Formula & Space group & System & Theory & Remark & Maximum zone-center phonon frequency (no LO-TO splitting) [cm^-1] \\
\hline
FePt2Ni & P2/m, no. 10 & - & DFT-LDA & without LO-TO splitting & 266 \\
PbZnTe2 & R3m & +1% biaxial strain in the (0001) plane & HSE06+D3 & without LO-TO splitting & 208 \\
BaYSe2H & P4/mmm & - & GGA-PBEsol & without LO-TO splitting & 1369 \\
GdPtPO & P4/nmm & - & SevenNet-0 (machine-learned potential) & doubtful: it relaxed to a cell whose proportions differ from the given one's by over 8%; without LO-TO splitting & 429 \\
C22H15I2O6P & P1, no. 1 & - & rVV10 & without LO-TO splitting & 3168 \\
Ba2CoPO6 & Fm-3m, no. 225 & - & r²SCAN & without LO-TO splitting & 603 \\
Au5Ga3 & P4/mmm, no. 123 & - & MACE-MPA-0 (machine-learned potential) & without LO-TO splitting & 144 \\
CF4 & C2/c, no. 15 & under 4 GPa pressure & vdW-DF2 & without LO-TO splitting & 1191 \\
Ti5Mo6Cu & Immm & - & GGA-PBEsol & without LO-TO splitting & 292 \\
FeCo7 & P-6m2, no. 187 & - & r²SCAN & without LO-TO splitting & 289 \\
KRuO3 & R-3, no. 148 & - & MACE-MPA-0 (machine-learned potential) & without LO-TO splitting & 559 \\
In4AlP2As3 & R3m & - & MACE-MPA-0 (machine-learned potential) & without LO-TO splitting & 398 \\
K2MnBr4 & I4/mmm, no. 139 & - & GGA-PBEsol & not the ground state; without LO-TO splitting & 168 \\
In6BAs7 & R3m, no. 160 & - & PET-MAD-S 1.6 (machine-learned potential) & without LO-TO splitting & 616 \\
Co3Cu2AgSb6 & R-3, no. 148 & - & PET-OMat-S (machine-learned potential) & without LO-TO splitting & 219 \\
Kr & P63/mmc & -1% uniaxial strain along [1-100] & SevenNet-0+D3(BJ) (machine-learned potential) & without LO-TO splitting & 45 \\